substitutional N on an O site near the amorphous Al2O3/amorphous In3GaZn2O8 interface (2.4 Å from interface 1 in a-In3GaZn2O8, coordinated by 2 Ga and 1 Zn) was studied in HSE06 (remark: one site in one model; the glass itself may hold the carrier; includes a wider rearrangement of the stack; not converged with the cell's size; its depth differs with its charge; this method missed its lab check), where its +5/0 CTL referenced to the VBM of amorphous In3GaZn2O8 equals 1.87 eV, its depth of the (+5/0) defect level below the conduction band edge of amorphous In3GaZn2O8 equals 0.39 eV, its +5/0 CTL referenced to the VBM of amorphous Al2O3 equals 1.72 eV and its depth of the (+5/0) defect level below the conduction band edge of amorphous Al2O3 equals 3.72 eV.